Calculated properties

CaHf$_{9}$Mg$_{2}$P$_{3}$ (P$\bar{3}$m1) by PBEsol -> volume 23 Å³ per atom
TaW3 (Immm), +3% biaxial strain in the (100) plane by PET-OMAD-S (machine-learned potential) -> volume 17 Å³ per atom
CdO$_{3}$Zr (Pnma), under 5 GPa by vdW-DF2 -> volume 13 Å³ per atom
Ta4Ru (I4/m) by r2SCAN -> volume 17 Å³ per atom